With r²SCAN-D4//ωB97X-D3(BJ), we obtain for the gas-phase oxidative-addition pathway from Ir(CH2CHCH2)(CO)3 + CH3OH to IrH(CH2CHCH2)(CH3O)(CO)3 (remark: the same calculation in ωB97M-V missed its lab check on activation energies) a singlet TS enthalpy relative to isolated reactants (T = 298 K) of 170.9 kJ mol⁻¹.
With RPBE, we obtain for Mn/Ir(100) (single adatom) (remark: the same calculation in r2SCAN+rVV10 missed its lab check on barriers) a minimum activation energy for surface diffusion by hopping of 0.700 eV.
With LDA, we obtain for polar orthorhombic (Pca2_1) HfO2, Al on 3.12% of cation sites, Y on 3.12% of cation sites, compensating O vacancies on 1.56% of O sites (mechanically free, single Hf30AlYO63 SQS, monodomain, long axis as 1, polarization as 3, sign of P taken from the fluorite reference) (remark: not checked against measurements) a C11 of 384 GPa, a C22 of 400 GPa, a C33 of 395 GPa, a C23 of 136 GPa, a C13 of 122 GPa and a C12 of 155 GPa.
Calculations on an N vacancy with added H near the interface of h-BN on monolayer WSe2 (1.9 Å into the h-BN from interface 1) with r²SCAN+rVV10 (remark: one site in one model; includes a wider rearrangement of the stack; its depth differs with its charge; not checked against measurements) yield a hydrogen binding energy (positive when bound, relative to the free atom) for a charge-conserving reaction at q = +1 of 1.75 eV, a hydrogen binding energy (positive when bound, relative to the free atom) for a charge-conserving reaction at q = 0 of 3.84 eV, an energy released on binding a free H atom, Fermi level at the valence band maximum of monolayer WSe2 of 2.40 eV, a binding energy of H relative to the free atom (positive = bound), Fermi energy at the gap centre of monolayer WSe2 of 3.11 eV and a passivation energy relative to a free H atom (positive for binding), E_F at the conduction-band edge of monolayer WSe2 of 3.81 eV.